1. cerium-doped Hf0.5Zr0.5O2 in the polar Pca2_1 phase, Ce on 6.25% of cation sites, film orientation (001), biaxial strain -2%, one Hf15Zr15Ce2O64 SQS, switching path: uniform, via Pbcm, oxygen through the cation planes: r2SCAN meta-GGA (remark: the same calculation in r2SCAN+rVV10 missed its lab check; real films switch at far lower fields) E_c (intrinsic, max. path slope, forward) 18.5 MV/cm, E_c (intrinsic, max. path slope, backward) 18.5 MV/cm